Computed values

HfTiSe3Te in P21/m, Bi substituting for Ti, 1 in 4 by rVV10 → substitutional energy 2.68 eV
HfZrNb₂Si₂ in I4mm, bismuth dopant on a silicon site (next to 4 Hf, 4 Nb and 1 Zr), 1/10 substitution by r²SCAN → substitutional energy 1.96 eV
Hf₂Ge in I4/mcm, ruthenium dopant on a hafnium site, 1/16 substitution by PBEsol → substitutional energy 1.24 eV
Zn2SnGeN4 in I-4, In substituting for Zn (site 1 of 2), 1 in 8 by SevenNet-0 (machine-learned potential) → substitutional energy 0.41 eV